[PET-OMat-S (machine-learned potential)] MnFeAl [P4/nmm]: heat of formation = -0.25 eV atom⁻¹
[HSE06] Ag3SF2 [C2/m]: electronic DOS in a window of about ±0.4 eV centered on the Fermi energy = 0.203 states/eV per atom
[WC] LiLuPdGe [F-43m]: calculated largest Eg near the Fermi energy = 0.393 eV, calculated highest occupied to lowest unoccupied eigenvalue gap = 0.393 eV
[SevenNet-0+D3(BJ) (machine-learned potential)] SrMgP2O7 [C2]: speed of sound (shear waves, polycrystal) = 3.582 km s⁻¹, Debye characteristic temperature from elastic data = 516.0 K
[PBEsol] NaLaTiO4 [P4/nmm], (100) surface, 9.4 Å film: specific surface energy = 0.91 J/m^2
[HSE06] CaIn3Bi2(0 0 1) surface [C2/c], 13.2 Å thick film: electronic DOS in a window of about ±0.2 eV centered on the Fermi energy = 0.269 states/eV per atom
[r²SCAN] Cu6SnO8 [Fm-3m], neutral tin on the copper site, 30-atom host supercell: average outward relaxation of the first-neighbor shell around the defect = 0.042 Å, maximum change in position of a host atom = 0.107 Å
[HSE06] VSn [P6/mmm], (10-10) surface, 12.5 Å film: calculated band gap = 0.00 eV
[PET-MAD-S 1.6 (machine-learned potential)] MoIr8 [I4/mmm]: bulk modulus = 272 GPa
[r2SCAN+D3(BJ)] LaH2I [R-3m], ultrathin sheet, 2-layer stack: E_vac − E_CBM = 3.74 eV
[r2SCAN+SOC] Mg4Sc3Ag(1 1 0) surface [P4/mmm], 9.8 Å thick film (remark: doubtful: it includes the strain energy of another functional's geometry): specific surface energy = 1.08 J/m^2
[AM05] ordered Sr0.5Ca0.5SO4 [P-3m1], nitrogen-for-oxygen substitution (1-fold site), site fraction 1/24: calculated largest Eg near the Fermi energy = 4.361 eV, calculated highest occupied to lowest unoccupied eigenvalue gap = 0.000 eV
[HISS] Mg5In2Sn2, (001) surface slab, approximately 12 Å thick, indexed in the unit cell of the ordered structure: work function φ = 3.69 eV
[TM] PdAl [P213], hafnium-for-palladium substitution, site fraction 1/16: electronic DOS in a window of about ±0.4 eV centered on the Fermi energy = 0.261 states/eV per atom
[r²SCAN] ZnGa2Se4 [P-42m], Ge substituting for Ga, 1 in 8: calculated largest Eg near the Fermi energy = 0.827 eV, calculated highest occupied to lowest unoccupied eigenvalue gap = 0.000 eV; vs observed: undoped ZnGa2Se4 (phase not stated): band gap 2.2 eV (298 K, approximate)
[r²SCAN] In3Ga2AlAs6 [Pmm2], silicon-for-gallium substitution, site fraction 1/4 (remark: doubtful): substitutional energy = 1.49 eV
[PBEsol] Sc3CAs [Cmcm]: Debye characteristic temperature from elastic data = 516.5 K
[HSE06] Co2CuAl3(1 1 0) surface [P4/mmm], 6.0 Å thick film: electronic DOS in a window of about ±0.2 eV centered on the Fermi energy = 0.226 states/eV per atom, spin polarisation in the vicinity of the Fermi level = 3.99 %
[MS0] Hf6RhSn2 [P-62m], neutral tin on the hafnium site (13-fold site), 27-atom supercell, referenced to the pure elements (remark: doubtful: it includes the strain energy of another functional's geometry): E_form = 0.98 eV
[optPBE-vdW] Cu2SnSSe2(1 1 0) surface [Cmc21], 11.8 Å thick film: E_vac − E_CBM = 4.96 eV
[optB88-vdW] InAl4PAs4 [Imm2], neutral H interstitial, 50-atom cell, from the pure elements (remark: doubtful: it includes the strain energy of another functional's geometry): E_form = 1.93 eV
[r²SCAN] TaRhCoZn [F-43m]: electronic DOS in a window of about ±0.2 eV centered on the Fermi energy = 0.363 states/eV per atom, average band velocity magnitude at EF = 3.241 10⁵ m/s, spin polarisation in the vicinity of the Fermi level = 92.25 %, largest on-site spin moment = 1.169 μB
[r²SCAN] VCu2(1 1 0) surface [I4/mmm], 8.8 Å thick film: electronic DOS in a window of about ±0.2 eV centered on the Fermi energy = 0.888 states/eV per atom
[SevenNet-l3i5 (machine-learned potential)] beta-ZnP2 [P21/c]: heat of formation = -0.27 eV atom⁻¹; vs observed: ZnP2 (phase not stated): formation enthalpy -101.7 kJ/mol (298 K, relative to white phosphorus)